DFT results

We ran GGA-PBEsol on TaRh4Al5 (space group P4/mmm) and found that its average DOS within approximately ±0.2 eV of the Fermi level is 0.305 states/eV per atom, its Hill-averaged shear modulus G_H is 103.5 GPa, its E_VRH is 264.6 GPa, its C11 is 346.5 GPa, its C12 is 117.8 GPa and its C13 is 146.7 GPa.